PoTe [P3_221, #154] / r2SCAN+rVV10 / net magnetic moment: 0.00 μB/atom